Within AM05, tetragonal ordered Hf2Al0.75Ga0.25 [P422] (remark: doubtful: it includes the strain energy of another functional's geometry) is found to have a ΔH_f of -0.3 eV per atom.
orthorhombic Ti3Ni3Cd2Si [Amm2] was studied in MACE-MPA-0 (machine-learned potential), where its ΔH_f equals -0.3 eV per atom.